Simulation summary

compound & space group & case & theory & result \\
\hline
Sn2TiTe5Se & Cm & - & DFT-LDA & calculated band gap 0.00 eV \\
Sc6PtCu5 (010) surface & Cmmm & 20.5 Å thick film & WC & work function 2.87 eV \\
NbSe2I2 & C2/m & 2D sheet, 1-layer slab & HSE06+D3 & calculated band gap 2.03 eV \\
CoCu5Al & I4mm & (100) surface, 6.5 Å film & r2SCAN meta-GGA & work function 4.29 eV \\
WMoCu2Al8 & P312 & In substitutional on Al (next to 6 Al, 3 Cu and 3 W), 1 out of 24 & r2SCAN meta-GGA & lattice constant a 4.920 Å; lattice constant c 8.516 Å; mean distance from the doped site to its 12 nearest neighbours 2.823 Å; change in volume per atom 1.427 % \\
TaAg2Pt2 & Cm & - & optB86b-vdW & calculated band gap 0.00 eV \\
SnPtS2Te2 & P3m1 & Br substituting for S (site 1 of 2), 1 in 8 & r2SCAN+D3(BJ) & lattice constant a 3.869 Å; lattice constant c 11.96 Å; mean distance from the doped site to its 3 nearest neighbours 2.912 Å; change in volume per atom 2.292 % \\
RuPt2CuAl8 & P422 & neutral Pt vacancy (next to 8 Al and 2 Cu), 24-atom simulation cell & DFT (PBEsol) & density of states within about 0.4 eV of the Fermi level 0.443 states/eV per atom \\